First-principles data

Compound, Space group, Method, Result
Sc₂V₂O₇, Fd3̄m, r2SCAN+U, Pugh's ductility index (B/G) 2.18; vl 8.99 km s⁻¹; transverse wave speed cT 4.80 km s⁻¹; average speed of sound 5.36 km s⁻¹; Debye temperature TD 732 K; lower limit of lattice thermal conductivity 2.2 W/(m·K)
CoNi₅Pt₆, Immm, r2SCAN meta-GGA, μ_Co 2.23 Bohr magnetons
Cs₄PoS, P4/mmm, r2SCAN+rVV10, formation energy per atom -1.2 eV atom⁻¹
Nb₂MoCr, Imma, r2SCAN meta-GGA, interband ε2 at 0.5 eV 82; interband ε2 at 0.75 eV 49; interband ε2 at 1 eV 39; interband ε2 at 1.25 eV 36; interband ε2 at 1.5 eV 34; interband ε2 at 2 eV 30
Ag₂Zn₇Al₂, C2/m, r2SCAN meta-GGA, real part of the dielectric constant at a wavelength of 633 nm -23; ε″(633 nm) 34
Sr₃Au₂As₄, C2/m, r2SCAN+rVV10, formation energy per atom -0.9 eV atom⁻¹
NbCoRuAl, F4̄3m, r2SCAN meta-GGA, interband ε2 at 0.5 eV 32; interband ε2 at 0.75 eV 25; interband ε2 at 1 eV 15; interband ε2 at 1.25 eV 15; interband ε2 at 1.5 eV 21; interband ε2 at 2 eV 15
CaYb(CN₂)Cl₂, Cm, r2SCAN meta-GGA, formation energy per atom -1.7 eV atom⁻¹
C₉H₁₂O₈Zn, P1̄, r2SCAN+rVV10, energy separation between the two highest valence bands 0.50 eV
BaPtIn₃, P4/nmm, r2SCAN meta-GGA, DOS(EF) 0.53 per eV per atom
Ba₄As₂Te, I4₁/amd, r2SCAN+rVV10 shifted to the HSE06 gap, computed absorption onset relative to the band gap 0.44 eV; optical absorption edge at 10 μm⁻¹ (direct transitions only) 2.18 eV; direct absorption coefficient at 589 nm 4.4 per μm; theoretical maximum power conversion efficiency of a 0.5 μm thick solar cell from direct absorption 20.1 %
K2NaTaTe4, I-42m, r2SCAN+rVV10 shifted to the HSE06 gap, refractive index perpendicular to the c axis at 589 nm 3.03; refractive index at 589 nm for light polarized along c 3.10
Hf₂ON₂, P1, HSE06 hybrid DFT, computed band gap Eg 3.0 eV
Ti5Pd3, P4/mmm, r2SCAN meta-GGA, computed band gap Eg 0.0 eV
C₁₂H₁₂ClN₃O₅, P1̄, r2SCAN+rVV10, Cl-site Vzz 36.1 ×10²¹ V/m²; EFG asymmetry parameter η at the Cl site 0.01; Cl quadrupolar coupling constant CQ (absolute value) 71.4 MHz; highest pure quadrupole resonance frequency of chlorine 35.7 MHz
Ba₃ZrIr₂O₉, P6₃/mmc, r2SCAN meta-GGA, mean atoms-in-molecules (AIM) charge on Ba 1.61 e; mean atoms-in-molecules (AIM) charge on Zr 2.60 e; mean atoms-in-molecules (AIM) charge on Ir 1.69 e; mean atoms-in-molecules (AIM) charge on O -1.20 e
hexagonal YGaO₃, P6₃cm, HSE06 hybrid DFT, computed band gap Eg 4.7 eV
Ti8ON3, C2/m, r2SCAN meta-GGA, occupation n_3d per Ti atom 2.7; occupied Ti 3d band center relative to the Fermi level -1.80 eV; occupation n_2p per O atom 4.9; occupied O 2p band center relative to the Fermi level -7.32 eV; occupation n_2p per N atom 4.2; occupied N 2p band center relative to the Fermi level -5.19 eV
RbMnScSe3, Cmcm, r2SCAN+rVV10, mean atoms-in-molecules (AIM) basin volume for Rb 27.6 Å3; mean atoms-in-molecules (AIM) basin volume for Mn 13.6 Å3; mean atoms-in-molecules (AIM) basin volume for Sc 10.9 Å3; mean atoms-in-molecules (AIM) basin volume for Se 35.5 Å3
Sr5In4Sn, P4/mmm, r2SCAN meta-GGA, occupation n_5s per In atom 1.6; occupied In 5s band center relative to the Fermi level -5.16 eV; occupation n_5p per In atom 2.6; occupied In 5p band center relative to the Fermi level -1.22 eV; occupation n_5s per Sn atom 1.8; occupied Sn 5s band center relative to the Fermi level -7.06 eV
La7TcBr12, R-3, r2SCAN+rVV10 shifted to the HSE06 gap, refractive index perpendicular to the c axis at 589 nm 2.53; refractive index at 589 nm for light polarized along c 2.32
LiGeBS₄, I4̄, r2SCAN meta-GGA, bulk elastic modulus 47 GPa
K₂GeAs₂, Ibam, r2SCAN+rVV10, occupation n_3p per K atom 6.0; K 3p-band center vs. VBM (occupied states) -14.53 eV; occupation n_4s per Ge atom 1.3; Ge 4s-band center vs. VBM (occupied states) -9.05 eV; occupation n_4p per Ge atom 2.5; occupation n_4s per As atom 1.7
Sc2CuN, Cmcm, r2SCAN meta-GGA, DOS(EF) 0.57 per eV per atom